Computed values

## triclinic Al1 K1 S4 [P1̄, #2]
r²SCAN with spin–orbit coupling results
hole-band spin splitting: 0.00 meV
linear spin-splitting coefficient for holes: 0.00 eV Å
spin splitting of the conduction band: 0.00 meV
spin-splitting parameter α of the conduction band: 0.00 eV Å

## tetragonal Ca2 Y1 Zn2 [P4/mbm, #127]
r²SCAN results
zinc electric field gradient (Vzz): -3.78 ×10²¹ V/m²
Zn quadrupolar asymmetry parameter ηQ: 0.29
magnitude of e²qQ/h at the Zn site: 11.1 MHz
position of the highest-frequency peak in the zinc NQR spectrum: 3.29 MHz

## triclinic lithium manganese hydroxyphosphate (LiMn(PO₄)(OH)) [P1̄, #2]
r²SCAN+U shifted to the HSE06 gap results
refractive index n (λ → ∞): 1.81
ε_inf: 3.26
refractive index at a wavelength of 589 nm: 1.86
birefringence Δn at long wavelengths: 0.213
Δn(589 nm): 0.258
lowest photon energy with direct absorption coefficient α_dir ≥ 1 μm⁻¹: 3.15 eV

## orthorhombic Al3 La2 Sn3 [Pmmm, #47]
r²SCAN results
unscreened plasma frequency: 5.76 eV
square root of the mean-square Fermi velocity: 7.82 ×10⁵ m/s
ρλ: 12.6 ×10⁻¹⁶ Ω m²
plasma frequency along the direction where it is lowest: 5.13 eV
maximum plasma frequency: 6.25 eV
ρλ along the most favorable axis: 11.2 ×10⁻¹⁶ Ω m²

## tetragonal Al1 Tc2 Zr3 [P4/mmm, #123]
r²SCAN results
avg. Im ε_inter for λ from 800 to 2500 nm: 21

## orthorhombic cobalt orthoborate (Co₃(BO₃)₂) [P2₁2₁2, #18]
HSE06 results
magnitude of the largest Co magnetic moment within atomic spheres: 2.64 μB

## monoclinic In2 Sc1 Te4 Y1 [P2/m, #10]
r²SCAN+rVV10 results
density of states at the Fermi level with spin-orbit coupling: 0.08 per eV per atom

## Ba3Ga3NbSi2O14 [P321]
r²SCAN results
mean Ba Bader volume: 24.0 Å^3
mean Ga Bader volume: 8.4 Å^3
mean Nb Bader volume: 8.8 Å^3
mean Si Bader volume: 2.9 Å^3
mean O Bader volume: 15.4 Å^3

## rhombohedral Mg1 Mn1 O6 Ti2 [R3, #146]
HSE06 results
computed minimum direct band gap: 3.54 eV

## GdLu3S6 [P21/m]
r²SCAN results
Gd 5d orbital occupancy per atom: 1.8
Gd 4f orbital occupancy per atom: 7.1
normalized first moment of the occupied Gd 4f projected density of states about the VBM: -4.83 eV
Lu 5d orbital occupancy per atom: 1.8
Lu 4f orbital occupancy per atom: 14
normalized first moment of the occupied Lu 4f projected density of states about the VBM: -4.15 eV

## YbCd(OH)2Br2 [P3m1]
r²SCAN+rVV10 results
Yb 5d contribution to N(EF) in states per eV per Yb atom: 0.038
Yb 4f contribution to N(EF) in states per eV per Yb atom: 2.95
Cd 4d contribution to N(EF) in states per eV per Cd atom: 0.00
O 2p contribution to N(EF) in states per eV per O atom: 0.013
H 1s contribution to N(EF) in states per eV per H atom: 0.004
Br 4p contribution to N(EF) in states per eV per Br atom: 0.022

## rhombohedral Mg1 Ru1 Y4 Zn2 [R3̄m, #166]
r²SCAN results
Re(ε) at 633 nm: 1.8
absorptive part ε2 of the complex permittivity for 633 nm light: 17

## monoclinic As1 Ca1 Fr1 O4 [P2₁/m, #11]
r²SCAN results
mean Fr Bader volume: 40.6 Å^3
mean Ca Bader volume: 12.6 Å^3
mean As Bader volume: 7.7 Å^3
mean O Bader volume: 17.8 Å^3

## RbMn(CO3)2 [P-1]
r²SCAN+U results
O 2p orbital occupancy per atom: 4.8
normalized first moment of the occupied O 2p projected density of states about the VBM: -3.66 eV

## trigonal Br1 N1 Nd2 O1 [P3m1, #156]
r²SCAN results
effective mass of electrons in the (001) plane: 0.39 m₀
conduction-band effective mass along c: 0.93 m₀

## tetragonal In2 Ti5 W1 [I4/mmm, #139]
r²SCAN results
maximum ρλ over the transport axes: 39.6 ×10⁻¹⁶ Ω m²

## L12 LuPd₃
r²SCAN results
Lu–Pd nearest-neighbor distance: 2.86 Å

## Y3Zr2Zn3 [Immm]
r²SCAN results
L* value: 77
CIELAB a*: 0.00
CIELAB b* (+ yellow, − blue): 0.00
chroma C*: 0.00

## monoclinic Ag1 Cl4 K1 Zn1 [P2₁/m, #11]
r²SCAN+rVV10 results
heat of formation: -1.46 eV per atom

## monoclinic Cs2 Pr1 S4 Sm1 [P2/m, #10]
r²SCAN+rVV10 results
heat of formation: -2.13 eV per atom

## HgGa4Sb4Se [R3m]
r²SCAN+rVV10 results
Hg 5d orbital occupancy per atom: 9.9
normalized first moment of the occupied Hg 5d projected density of states about the VBM: -7.18 eV
Ga 4s orbital occupancy per atom: 1.1
normalized first moment of the occupied Ga 4s projected density of states about the VBM: -7.05 eV
Ga 4p orbital occupancy per atom: 2.0
Sb 5s orbital occupancy per atom: 1.4

## monoclinic Cl5 Mn1 Rb1 Zn1 [C2/c, #15]
HSE06 results
computed minimum direct band gap: 5.16 eV

## orthorhombic Cl5 Cs2 O1 Rh1 [Cmcm, #63]
r²SCAN+rVV10 results
c-axis hole effective mass: 14 m₀
hole effective mass along [100]: 42 m₀

## hexagonal Al5 Bi1 Sr5 [P6̄m2, #187]
r²SCAN results
L* value: 76
CIELAB a*: 5
CIELAB b* (+ yellow, − blue): -2
chroma C*: 5